Computed values

1. hexagonal La2O3 (space group P-3m1), Al on La's site next to N on O's site, in its lowest form at each charge: DFT-HSE06 (remark: the supercell may bias an open shell's anisotropy; its two charges lie on unlike sites or axes; not checked against measurements) thermodynamic transition level ε(+4/+2) relative to the valence band maximum at a hydrostatic volumetric strain of -1.5% 1.836 eV, thermodynamic transition level ε(+4/+2) relative to the valence band maximum at a hydrostatic volumetric strain of +1.5% 1.949 eV, (+4/+2) charge transition level above the VBM at -2% biaxial strain in the (001) plane 1.642 eV, (+4/+2) charge transition level above the VBM at +2% biaxial strain in the (001) plane 2.027 eV, thermodynamic transition level (+4/+2) relative to the valence band maximum, uniaxial stress along [100] giving -1% strain, energetically preferred orientation 1.825 eV, thermodynamic transition level (+4/+2) relative to the valence band maximum, uniaxial stress along [100] giving +1% strain, energetically preferred orientation 1.867 eV